Computed values

fluorinated α-Al2O3(0001), with 15.3 bridging F per nm², then modified (O replaced by 2 F: 1.5 per nm²), recoil ejection of AlF2 from the surface, kick along the outward normal to the group AlF2 as a whole, which has 3 Al-F bonds to the surface and whose Al lies 1.10 Å below the highest atom, 1.37 nm² cell at 0 K, one trajectory after a recoil of 11.42 eV
functional: r2SCAN molecular dynamics
local moment μ(AlF2) (within atomic spheres, t = 9.11 fs): 0.00 μ_B
local moment μ(AlF2) (within atomic spheres, t = 19.09 fs): 0.00 μ_B
local moment μ(AlF2) (within atomic spheres, t = 30.23 fs): 0.00 μ_B
local moment μ(AlF2) (within atomic spheres, t = 43.05 fs): 0.00 μ_B
local moment μ(AlF2) (within atomic spheres, t = 57.64 fs): 0.00 μ_B
local moment μ(AlF2) (within atomic spheres, t = 76.83 fs): 0.00 μ_B